Calculations on an O atom (bonded to 2 In, 1 Ga and 1 Zn; 3.04 Å from the defect) at interstitial H (charge -1; as a hydroxyl; nearest metals Zn at 2.4 Å, Ga at 2.4 Å, Ga at 2.5 Å, In at 2.7 Å and Zn at 2.7 Å) in InGaZnO4 quenched into the amorphous state at 270 K ps⁻¹ with LAK on r2SCAN geometries (remark: such values missed their lab check; a learned potential made the glass; the structure isn't a minimum in HSE06; it may ionize in a larger cell; metals trap two of the electrons, and in HSE06 such forms are almost never as stable as charge +1) yield a ¹⁷O QCC (C_Q) of 2.14 MHz. Calculations on an O atom (bonded to 4 In; 3.56 Å from the defect) at an O vacancy holding one H (charge -1; as H on metal; the missing O was bonded to 3 In and 1 Zn; nearest metals Zn at 1.6 Å, In at 2.1 Å, In at 2.2 Å, In at 3.6 Å and In at 3.7 Å) in amorphous phase of In-Ga-Zn-O with 4:1:1 cation stoichiometry with HSE06 on r2SCAN geometries (remark: such values missed their lab check; a learned potential made the glass; it may ionize in a larger cell; metals trap two of the electrons, and in HSE06 such forms are almost never as stable as charge +1; includes a lasting rearrangement of the glass; the sign means little, as η is near 1) yield a ¹⁷O QCC (C_Q) of -2.03 MHz. With r2SCAN, we obtain for an O atom (bonded to 2 Ga and 2 Zn; 3.98 Å from the defect) at interstitial H (charge -1; as a hydroxyl; nearest metals Zn at 2.5 Å, In at 2.5 Å, Zn at 2.6 Å, Zn at 2.6 Å and In at 2.7 Å) in amorphous phase of In-Ga-Zn-O with 1:1:4 cation stoichiometry (remark: such values missed their lab check; a learned potential made the glass; it may ionize in a larger cell; metals trap two of the electrons, and in HSE06 such forms are almost never as stable as charge +1; includes a lasting rearrangement of the glass) a ¹⁷O QCC (C_Q) of -2.73 MHz and an asymmetry parameter η of the electric field gradient tensor of 0.37. Calculations on an O atom (bonded to 1 In and 2 Zn at 1.94 to 2.08 Å) in amorphous In-Zn-O with In:Zn = 1:1 (defect-free, quenched sample 2) with r2SCAN with semicore states (remark: such values missed their lab check; a learned potential made the glass) yield a ¹⁷O QCC (C_Q) of 3.30 MHz.